First-principles data

formula  symmetry  method  lowest optical phonon frequency at Γ (imaginary shown as negative) [cm⁻¹]
Nb-Ni-Pt compound Nb$_{6}$NiPt  Pm$\bar{3}$  SevenNet-l3i5 (machine-learned potential)  77.30
HfNb$_{3}$CN$_{2}$  Imm2  PET-OMAD-S (machine-learned potential)  150.3
Mg-W-Ni compound Mg$_{3}$WNi$_{12}$  P4/mmm  SevenNet-l3i5 (machine-learned potential)  62.18
CoB$_{2}$SnO$_{6}$  R$\bar{3}$  PET-OMat-S (machine-learned potential)  182.6
BiNbO4  Cmc21  MACE-MPA-0+D3(BJ) (machine-learned potential)  -84.40
Ga$_{3}$Al$_{3}$N$_{5}$P  Pmm2  SevenNet-0 (machine-learned potential)  88.50
GeBi$_{2}$Te$_{4}$  I$\bar{4}$m2  MACE-MPA-0 (machine-learned potential)  -89.48
lead mercury sulfide (Pb$_{3}$HgS$_{4}$)  P$\bar{4}$3m  GGA-PBEsol  -28.94
Nb-Pt compound Nb$_{3}$Pt$_{5}$  P4/mmm  PET-OMat-S (machine-learned potential)  44.20
manganese iron molybdenum oxide Mn₂FeMoO₆  R3  MACE-MPA-0 (machine-learned potential)  99.34
Mn5Fe  Cm  MEAM (force field)  96.57
titanium nickel germanide (TiNi$_{6}$Ge)  P4/mmm  PET-OMat-S (machine-learned potential)  142.6
U-Ir-Sn compound UIrSn$_{2}$  Immm  PET-OMat-S (machine-learned potential)  -29.86
Mn-V-Co compound Mn$_{14}$VCo  P4/mmm  MACE-MPA-0 (machine-learned potential)  -35.05
IAtCl$_{2}$  P$\bar{1}$  HSE06+D3(BJ)  34.35
Mo2CrRhN  P4/mmm  MACE-MPA-0 (machine-learned potential)  56.97